Simulation summary

- a-InGaZnO₄, O atom (bonded to 2 In and 1 Ga; 3.44 Å from the defect) at interstitial H (charge -1; as H on metal; nearest metals Ga at 1.6 Å, In at 2.1 Å, In at 2.7 Å, Zn at 3.3 Å and In at 3.4 Å): DFT (r2SCAN) (remark: such values missed their lab check; a learned potential made the glass; usually not the lowest form at this charge) oxygen-17 quadrupolar coupling C_Q 5.10 MHz, EFG asymmetry parameter η 0.04